First-principles data

Calculations on Hf3Zr3CoBi2 (P-62m) (+1% biaxial strain in the (0001) plane) with DFT-PBEsol yield a volume of 21.3 Å³ per atom.